Calculated properties

HSE06 on r2SCAN geometries gives an In atom (neighbours O at 2.08, 2.10, 2.16, 2.32 and 2.33 Å; nearest metal In at 3.21 Å; 2.06 Å from the defect) at an O vacancy (charge +1; the missing O was bonded to 3 In; nearest metals In at 1.9 Å, In at 2.1 Å, In at 2.3 Å, In at 3.4 Å and In at 3.4 Å) in amorphous In-Ga-O with In:Ga = 2:1 (remark: not checked against measurements; a learned potential made the glass; this method's Ga and In couplings were 30 to 70% too small in two measured radicals; the isotropic part lacks core polarization; this form is never the stable one in HSE06) an isotropic hyperfine interaction with the indium-115 nucleus of 668 MHz, a smallest-magnitude eigenvalue of the In-115 hyperfine matrix of 635 MHz, a middle eigenvalue of the In-115 hyperfine matrix (ordered by magnitude) of 638 MHz and a largest-magnitude principal value of the ¹¹⁵In hyperfine tensor of 731 MHz.

LAK on r2SCAN geometries gives an In atom (neighbours O at 2.09, 2.14, 2.14, 2.18, 2.19 and 2.47 Å; nearest metal In at 3.24 Å; 4.74 Å from the defect) at an O vacancy holding one H (charge 0; as H on metal; the missing O was bonded to 2 In and 1 Ga; nearest metals In at 2.0 Å, In at 2.1 Å, In at 3.4 Å, In at 3.5 Å and In at 3.7 Å) in amorphous In-Ga oxide (In:Ga = 3:1) (remark: not checked against measurements; a learned potential made the glass; the isotropic part lacks core polarization; this form is never the stable one in HSE06) an isotropic hyperfine interaction with the indium-115 nucleus of 52.1 MHz, a smallest-magnitude eigenvalue of the In-115 hyperfine matrix of 48.9 MHz, a middle eigenvalue of the In-115 hyperfine matrix (ordered by magnitude) of 49.6 MHz and a largest-magnitude principal value of the ¹¹⁵In hyperfine tensor of 57.9 MHz.

HSE06 on r2SCAN geometries predicts that an In atom (neighbours O at 2.08, 2.13, 2.16, 2.22 and 2.22 Å; nearest metal Zn at 3.22 Å; 2.46 Å from the defect) at an O vacancy (charge +1; the missing O was bonded to 2 In and 1 Ga; nearest metals Ga at 1.8 Å, In at 2.5 Å, In at 2.5 Å, Zn at 2.9 Å and Ga at 3.0 Å) in amorphous In-Ga-Zn oxide (In:Ga:Zn = 2:3:1) (remark: not checked against measurements; a learned potential made the glass; it may ionize in a larger cell; this method's Ga and In couplings were 30 to 70% too small in two measured radicals; the isotropic part lacks core polarization; this form is never the stable one in HSE06) has an isotropic hyperfine interaction with the indium-115 nucleus of 436 MHz, a smallest-magnitude eigenvalue of the In-115 hyperfine matrix of 425 MHz, a middle eigenvalue of the In-115 hyperfine matrix (ordered by magnitude) of 426 MHz and a largest-magnitude principal value of the ¹¹⁵In hyperfine tensor of 458 MHz.

HSE06 on r2SCAN geometries gives an In atom (neighbours O at 2.08, 2.13, 2.14 and 2.19 Å; nearest metal Zn at 3.09 Å; 1.88 Å from the defect) at an O vacancy (charge +1; the missing O was bonded to 4 In; nearest metals In at 1.9 Å, In at 2.1 Å, In at 2.5 Å, Zn at 2.9 Å and In at 2.9 Å) in amorphous In-Zn-O with In:Zn = 1:2 (remark: not checked against measurements; a learned potential made the glass; it may ionize in a larger cell; this method's Ga and In couplings were 30 to 70% too small in two measured radicals; the isotropic part lacks core polarization; this form is never the stable one in HSE06) an isotropic hyperfine interaction with the indium-115 nucleus of 1015 MHz, a smallest-magnitude eigenvalue of the In-115 hyperfine matrix of 981 MHz, a middle eigenvalue of the In-115 hyperfine matrix (ordered by magnitude) of 987 MHz and a largest-magnitude principal value of the ¹¹⁵In hyperfine tensor of 1078 MHz.

HSE06 on r2SCAN geometries predicts that an In atom (neighbours O at 2.02, 2.07, 2.11, 2.13 and 2.39 Å; nearest metal Ga at 3.01 Å; 4.32 Å from the defect) at an O vacancy (charge +1; the missing O was bonded to 1 In, 1 Ga and 1 Zn; nearest metals Ga at 1.7 Å, In at 2.2 Å, Zn at 3.0 Å, Zn at 3.4 Å and Zn at 3.8 Å) in amorphous InGaZnO4 of low density (5.24 g/cm³) (remark: not checked against measurements; a learned potential made the glass; this method's Ga and In couplings were 30 to 70% too small in two measured radicals; the isotropic part lacks core polarization; this form is never the stable one in HSE06) has an isotropic hyperfine interaction with the indium-115 nucleus of 24.2 MHz, a smallest-magnitude eigenvalue of the In-115 hyperfine matrix of 23.0 MHz, a middle eigenvalue of the In-115 hyperfine matrix (ordered by magnitude) of 23.2 MHz and a largest-magnitude principal value of the ¹¹⁵In hyperfine tensor of 26.2 MHz.

DFT (r2SCAN) gives an In atom (neighbours O at 2.04, 2.05, 2.05 and 2.15 Å; nearest metal Ga at 3.10 Å; 4.89 Å from the defect) at an O vacancy (charge +1; the missing O was bonded to 1 In and 2 Ga; nearest metals In at 1.9 Å, Ga at 1.9 Å, Ga at 2.3 Å, Ga at 3.1 Å and Ga at 3.7 Å) in amorphous In-Ga-O with In:Ga = 1:2 (remark: not checked against measurements; a learned potential made the glass; this method's Ga and In couplings were 30 to 70% too small in two measured radicals; the isotropic part lacks core polarization; this form is never the stable one in HSE06) an isotropic hyperfine interaction with the indium-115 nucleus of 111 MHz, a smallest-magnitude eigenvalue of the In-115 hyperfine matrix of 110 MHz, a middle eigenvalue of the In-115 hyperfine matrix (ordered by magnitude) of 110 MHz and a largest-magnitude principal value of the ¹¹⁵In hyperfine tensor of 115 MHz.

HSE06 on r2SCAN geometries predicts that an In atom (neighbours O at 2.08, 2.11, 2.16, 2.18 and 2.23 Å; nearest metal In at 3.30 Å; 2.34 Å from the defect) at an O vacancy (charge +1; the missing O was bonded to 4 In; nearest metals In at 2.2 Å, In at 2.3 Å, In at 2.4 Å, In at 2.5 Å and In at 3.2 Å) in amorphous In-Ga-Zn-O (In:Ga:Zn = 4:2:3) (remark: not checked against measurements; a learned potential made the glass; it may ionize in a larger cell; this method's Ga and In couplings were 30 to 70% too small in two measured radicals; the isotropic part lacks core polarization; this form is never the stable one in HSE06) has an isotropic hyperfine interaction with the indium-115 nucleus of 506 MHz, a smallest-magnitude eigenvalue of the In-115 hyperfine matrix of 493 MHz, a middle eigenvalue of the In-115 hyperfine matrix (ordered by magnitude) of 494 MHz and a largest-magnitude principal value of the ¹¹⁵In hyperfine tensor of 531 MHz.

HSE06 on r2SCAN geometries gives an In atom (neighbours O at 2.07, 2.12 and 2.15 Å; nearest metal Ga at 3.15 Å; 1.52 Å from the defect) with the most spin in its sphere at an O vacancy (charge +1; the missing O was bonded to 2 In and 1 Zn; nearest metals In at 1.5 Å, In at 2.5 Å, Zn at 2.7 Å, Ga at 3.2 Å and In at 3.5 Å) in amorphous In-Ga-Zn-O (In:Ga:Zn = 3:1:1) (remark: not checked against measurements; a learned potential made the glass; this method's Ga and In couplings were 30 to 70% too small in two measured radicals; the isotropic part lacks core polarization; this form is never the stable one in HSE06) an isotropic hyperfine interaction with the indium-115 nucleus of 6645 MHz, a smallest-magnitude eigenvalue of the In-115 hyperfine matrix of 6536 MHz, a middle eigenvalue of the In-115 hyperfine matrix (ordered by magnitude) of 6545 MHz and a largest-magnitude principal value of the ¹¹⁵In hyperfine tensor of 6853 MHz.

HSE06 on r2SCAN geometries gives an In atom (neighbours O at 2.09, 2.10 and 2.13 Å; nearest metal Zn at 3.06 Å; 2.38 Å from the defect) with the most spin in its sphere at an O vacancy holding two H (charge +1; as one H on metal and a hydroxyl; the missing O was bonded to 2 In and 1 Ga; nearest metals Ga at 1.9 Å, In at 2.4 Å, In at 2.5 Å, Zn at 3.2 Å and Zn at 3.7 Å) in amorphous In-Ga-Zn-O (In:Ga:Zn = 5:1:6) (remark: not checked against measurements; a learned potential made the glass; this method's Ga and In couplings were 30 to 70% too small in two measured radicals; the isotropic part lacks core polarization; this form is never the stable one in HSE06) an isotropic hyperfine interaction with the indium-115 nucleus of 6739 MHz, a smallest-magnitude eigenvalue of the In-115 hyperfine matrix of 6628 MHz, a middle eigenvalue of the In-115 hyperfine matrix (ordered by magnitude) of 6632 MHz and a largest-magnitude principal value of the ¹¹⁵In hyperfine tensor of 6957 MHz.

LAK on r2SCAN geometries gives an In atom (neighbours O at 2.06, 2.10, 2.12, 2.16, 2.40 and 2.64 Å; nearest metal Ga at 3.18 Å; 4.85 Å from the defect) at an O vacancy (charge +1; the missing O was bonded to 1 In, 1 Ga and 1 Zn; nearest metals Ga at 1.9 Å, Zn at 2.0 Å, In at 2.9 Å, Ga at 3.1 Å and Ga at 3.2 Å) in amorphous In-Ga-Zn-O (In:Ga:Zn = 1:2:1) (remark: not checked against measurements; a learned potential made the glass; the isotropic part lacks core polarization; this form is never the stable one in HSE06) an isotropic hyperfine interaction with the indium-115 nucleus of 61.4 MHz, a smallest-magnitude eigenvalue of the In-115 hyperfine matrix of 59.0 MHz, a middle eigenvalue of the In-115 hyperfine matrix (ordered by magnitude) of 59.6 MHz and a largest-magnitude principal value of the ¹¹⁵In hyperfine tensor of 65.4 MHz.

LAK on r2SCAN geometries gives an In atom (neighbours O at 2.15, 2.15, 2.16, 2.19, 2.25 and 2.27 Å; nearest metal Ga at 3.24 Å; 3.62 Å from the defect) at an O vacancy holding one H (charge 0; as H on metal; the missing O was bonded to 3 In and 1 Ga; nearest metals In at 1.6 Å, Ga at 2.2 Å, In at 2.3 Å, In at 3.3 Å and Ga at 3.6 Å) in amorphous In-Ga-O with In:Ga = 1:1 (remark: not checked against measurements; a learned potential made the glass; the isotropic part lacks core polarization; this form is never the stable one in HSE06) an isotropic hyperfine interaction with the indium-115 nucleus of 31.5 MHz, a smallest-magnitude eigenvalue of the In-115 hyperfine matrix of 29.3 MHz, a middle eigenvalue of the In-115 hyperfine matrix (ordered by magnitude) of 29.4 MHz and a largest-magnitude principal value of the ¹¹⁵In hyperfine tensor of 35.8 MHz.

LAK on r2SCAN geometries gives an In atom (neighbours O at 2.11, 2.19, 2.19, 2.25, 2.30 and 2.44 Å; nearest metal In at 3.38 Å; 4.67 Å from the defect) at an O vacancy (charge +1; the missing O was bonded to 3 In; nearest metals In at 2.0 Å, In at 2.0 Å, In at 2.3 Å, Zn at 3.4 Å and Zn at 3.5 Å) in amorphous In-Zn-O with In:Zn = 5:1 (remark: not checked against measurements; a learned potential made the glass; it may ionize in a larger cell; the isotropic part lacks core polarization; this form is never the stable one in HSE06) an isotropic hyperfine interaction with the indium-115 nucleus of 82.0 MHz, a smallest-magnitude eigenvalue of the In-115 hyperfine matrix of 80.0 MHz, a middle eigenvalue of the In-115 hyperfine matrix (ordered by magnitude) of 81.0 MHz and a largest-magnitude principal value of the ¹¹⁵In hyperfine tensor of 84.0 MHz.

DFT (r2SCAN) predicts that an In atom (neighbours O at 2.02, 2.04, 2.05 and 2.08 Å; nearest metal Zn at 3.01 Å; 3.99 Å from the defect) at an O vacancy (charge +1; the missing O was bonded to 1 In, 2 Ga and 1 Zn; nearest metals In at 1.8 Å, Ga at 2.1 Å, Zn at 2.1 Å, Ga at 2.2 Å and In at 3.8 Å) in amorphous In-Ga-Zn-O (In:Ga:Zn = 3:1:2) (remark: not checked against measurements; a learned potential made the glass; it may ionize in a larger cell; this method's Ga and In couplings were 30 to 70% too small in two measured radicals; the isotropic part lacks core polarization; this form is never the stable one in HSE06) has an isotropic hyperfine interaction with the indium-115 nucleus of 116 MHz, a smallest-magnitude eigenvalue of the In-115 hyperfine matrix of 114 MHz, a middle eigenvalue of the In-115 hyperfine matrix (ordered by magnitude) of 115 MHz and a largest-magnitude principal value of the ¹¹⁵In hyperfine tensor of 120 MHz.

HSE06 on r2SCAN geometries gives an In atom (neighbours O at 2.09, 2.12, 2.19, 2.24 and 2.33 Å; H at 2.07 Å; nearest metal Zn at 3.05 Å; 2.07 Å from the defect) at interstitial H (charge 0; as H on metal; nearest metals Zn at 1.7 Å, In at 2.1 Å, Zn at 2.6 Å, In at 2.8 Å and In at 3.0 Å) in amorphous In-Ga-Zn-O (In:Ga:Zn = 2:1:1) (remark: a learned potential made the glass; the structure isn't a minimum in HSE06; this method's Ga and In couplings were 30 to 70% too small in two measured radicals; the isotropic part lacks core polarization; this form is never the stable one in HSE06) an isotropic hyperfine interaction with the indium-115 nucleus of -162 MHz, a smallest-magnitude eigenvalue of the In-115 hyperfine matrix of -140 MHz, a middle eigenvalue of the In-115 hyperfine matrix (ordered by magnitude) of -172 MHz and a largest-magnitude principal value of the ¹¹⁵In hyperfine tensor of -176 MHz.

HSE06 on r2SCAN geometries gives an In atom (neighbours O at 2.05, 2.10, 2.11, 2.18 and 2.38 Å; nearest metal In at 3.10 Å; 3.86 Å from the defect) at an O vacancy (charge +1; the missing O was bonded to 2 In and 1 Ga; nearest metals In at 1.8 Å, In at 2.1 Å, Ga at 2.3 Å, In at 3.0 Å and Ga at 3.4 Å) in amorphous In-Ga-Zn-O (In:Ga:Zn = 3:2:1) (remark: not checked against measurements; a learned potential made the glass; it may ionize in a larger cell; this method's Ga and In couplings were 30 to 70% too small in two measured radicals; the isotropic part lacks core polarization; this form is never the stable one in HSE06) an isotropic hyperfine interaction with the indium-115 nucleus of 63.0 MHz, a smallest-magnitude eigenvalue of the In-115 hyperfine matrix of 62.2 MHz, a middle eigenvalue of the In-115 hyperfine matrix (ordered by magnitude) of 62.2 MHz and a largest-magnitude principal value of the ¹¹⁵In hyperfine tensor of 64.6 MHz.

HSE06 on r2SCAN geometries gives an In atom (neighbours O at 2.08, 2.12, 2.14, 2.19 and 2.28 Å; nearest metal Zn at 3.06 Å; 5.3 Å from the defect) at an O vacancy (charge +1; the missing O was bonded to 2 In and 2 Zn; nearest metals In at 2.0 Å, Zn at 2.4 Å, In at 2.5 Å, Zn at 2.7 Å and Zn at 2.8 Å) in amorphous In-Zn-O with In:Zn = 1:3 (remark: not checked against measurements; a learned potential made the glass; it may ionize in a larger cell; this method's Ga and In couplings were 30 to 70% too small in two measured radicals; the isotropic part lacks core polarization; this form is never the stable one in HSE06) an isotropic hyperfine interaction with the indium-115 nucleus of 146 MHz, a smallest-magnitude eigenvalue of the In-115 hyperfine matrix of 143 MHz, a middle eigenvalue of the In-115 hyperfine matrix (ordered by magnitude) of 143 MHz and a largest-magnitude principal value of the ¹¹⁵In hyperfine tensor of 152 MHz.

DFT (r2SCAN) predicts that an In atom (neighbours O at 2.09, 2.16, 2.18, 2.24 and 2.34 Å; H at 2.20 Å; nearest metal Zn at 2.91 Å; 2.09 Å from the defect) at an O vacancy holding one H (charge 0; as H on metal; the missing O was bonded to 1 In, 1 Ga and 2 Zn; nearest metals Zn at 1.9 Å, Ga at 2.0 Å, In at 2.1 Å, Zn at 2.3 Å and Zn at 3.4 Å) in amorphous In-Ga-Zn-O (In:Ga:Zn = 1:1:2) (remark: not checked against measurements; a learned potential made the glass; it may ionize in a larger cell; this method's Ga and In couplings were 30 to 70% too small in two measured radicals; the isotropic part lacks core polarization; this form is never the stable one in HSE06) has an isotropic hyperfine interaction with the indium-115 nucleus of 107 MHz, a smallest-magnitude eigenvalue of the In-115 hyperfine matrix of 104 MHz, a middle eigenvalue of the In-115 hyperfine matrix (ordered by magnitude) of 104 MHz and a largest-magnitude principal value of the ¹¹⁵In hyperfine tensor of 111 MHz.

LAK on r2SCAN geometries gives an In atom (neighbours O at 2.06, 2.13 and 2.17 Å; nearest metal Zn at 2.71 Å; 2.14 Å from the defect) with the most spin in its sphere at an O vacancy holding one H (charge 0; as H on metal; the missing O was bonded to 2 In, 1 Ga and 1 Zn; nearest metals Ga at 2.0 Å, In at 2.1 Å, In at 2.2 Å, Zn at 2.4 Å and In at 3.4 Å) in amorphous In-Ga-Zn-O (In:Ga:Zn = 5:1:3) (remark: not checked against measurements; a learned potential made the glass; the isotropic part lacks core polarization; this form is never the stable one in HSE06) an isotropic hyperfine interaction with the indium-115 nucleus of 5605 MHz, a smallest-magnitude eigenvalue of the In-115 hyperfine matrix of 5492 MHz, a middle eigenvalue of the In-115 hyperfine matrix (ordered by magnitude) of 5494 MHz and a largest-magnitude principal value of the ¹¹⁵In hyperfine tensor of 5830 MHz.

LAK on r2SCAN geometries predicts that an In atom (neighbours O at 2.05, 2.12, 2.13, 2.17 and 2.29 Å; nearest metal Ga at 3.06 Å; 5.7 Å from the defect) at an O vacancy (charge +1; the missing O was bonded to 2 Ga and 2 Zn; nearest metals Zn at 1.4 Å, Ga at 1.8 Å, Zn at 2.3 Å, Ga at 2.3 Å and Ga at 3.4 Å) in amorphous In-Ga-Zn oxide (In:Ga:Zn = 1:3:2) (remark: not checked against measurements; a learned potential made the glass; the isotropic part lacks core polarization; this form is never the stable one in HSE06) has an isotropic hyperfine interaction with the indium-115 nucleus of 29.0 MHz, a smallest-magnitude eigenvalue of the In-115 hyperfine matrix of 28.8 MHz, a middle eigenvalue of the In-115 hyperfine matrix (ordered by magnitude) of 29.0 MHz and a largest-magnitude principal value of the ¹¹⁵In hyperfine tensor of 29.4 MHz.

HSE06 on r2SCAN geometries predicts that an In atom (neighbours O at 2.13, 2.13, 2.14 and 2.24 Å; nearest metal Zn at 2.81 Å; 2.28 Å from the defect) with the most spin in its sphere at an O vacancy holding one H (charge 0; as H on metal; the missing O was bonded to 2 In and 1 Zn; nearest metals In at 2.3 Å, Zn at 2.5 Å, Zn at 2.6 Å, In at 2.7 Å and In at 2.8 Å) in amorphous In-Zn-O with In:Zn = 1:5 (remark: not checked against measurements; a learned potential made the glass; the structure isn't a minimum in HSE06; this method's Ga and In couplings were 30 to 70% too small in two measured radicals; the isotropic part lacks core polarization; this form is never the stable one in HSE06) has an isotropic hyperfine interaction with the indium-115 nucleus of 2593 MHz, a smallest-magnitude eigenvalue of the In-115 hyperfine matrix of 2491 MHz, a middle eigenvalue of the In-115 hyperfine matrix (ordered by magnitude) of 2493 MHz and a largest-magnitude principal value of the ¹¹⁵In hyperfine tensor of 2794 MHz.

LAK on r2SCAN geometries gives an In atom (neighbours O at 2.10, 2.12, 2.15, 2.24 and 2.32 Å; nearest metal Zn at 2.99 Å; 3.68 Å from the defect) at interstitial H (charge 0; as H on metal; nearest metals Zn at 1.7 Å, Zn at 1.8 Å, In at 2.9 Å, In at 3.3 Å and In at 3.5 Å) in amorphous In-Ga-Zn oxide (In:Ga:Zn = 2:1:2) (remark: a learned potential made the glass; the structure isn't a minimum in HSE06; the isotropic part lacks core polarization; this form is never the stable one in HSE06) an isotropic hyperfine interaction with the indium-115 nucleus of -43.7 MHz, a smallest-magnitude eigenvalue of the In-115 hyperfine matrix of -42.9 MHz, a middle eigenvalue of the In-115 hyperfine matrix (ordered by magnitude) of -43.6 MHz and a largest-magnitude principal value of the ¹¹⁵In hyperfine tensor of -44.5 MHz.